DFT results

formula, space group, method, result
Mn24HfSi7O32F16, "Cm, monoclinic", r2SCAN+U, formation energy -2.67 eV per atom
Co7Ni, Fm-3m, r2SCAN meta-GGA, volume 10.8 Å³ per atom